compound; symmetry; system; method; elastic shear modulus [GPa]; tensile modulus [GPa]
CsAgWO4; I-4; -; r2SCAN+rVV10; 8.3; 21.9
tetragonal MgPt₂Ga; I4/mmm; -; r²SCAN; 65; 173
hexagonal GdZrAu₂Ga₂; P-6m2; -; r²SCAN; 57; 146
monoclinic Ba₉P₄Br₆; C2/m; -; r²SCAN; 13; 32
hexagonal Pd₆Sn₂Si; P-62m; -; r²SCAN; 47.4; 129
cubic Na₂BaSn; Fm-3m; -; r²SCAN; 15; 37
monoclinic TlIr₃S₅; C2/m; -; r2SCAN+rVV10; 35; 91
orthorhombic ScCuAl; Cmcm; -; r²SCAN; 67; 167
orthorhombic NbCoB; Pnma; -; r²SCAN; 159.5; 401
rhombohedral KSi₂O₄Cl; R-3m; -; r2SCAN+rVV10; 13; 35
hexagonal GdCo₃Ni₂; P6/mmm; -; r²SCAN; 27; 77
LuZn2Al2; Cmmm; -; r²SCAN; 58; 143
tetragonal PtCuZn; I4mm; -; r²SCAN; 58; 157
monoclinic mercury(II) bromide iodide; P2₁; -; r2SCAN+rVV10; 5; 13
MoO3; Pm-3m; no spin; r2SCAN+rVV10; 124; 317
monoclinic Eu₂IBrF₂; P2₁/m; -; r2SCAN+rVV10; 18; 45
Yb2Zr3O8; C2/m; -; r²SCAN; 55; 144
monoclinic metatelluric acid; P2₁/c; -; r2SCAN+rVV10; 41; 98
orthorhombic PbZrS₃; Pnma; -; r²SCAN; 36; 93
cubic GdPd₆Bi; Fm-3m; -; r²SCAN; 46; 124
orthorhombic BaMgZn; Pnma; -; GGA-PBE; 8; 21
hexagonal YBeC; P6₃/mmc; -; r²SCAN; 133; 305
tetragonal Sr₂MgIrO₆; I4/m; -; r²SCAN; 55; 147
defect stannite HgIn₂Te₄; -; -; r2SCAN+rVV10; 15; 39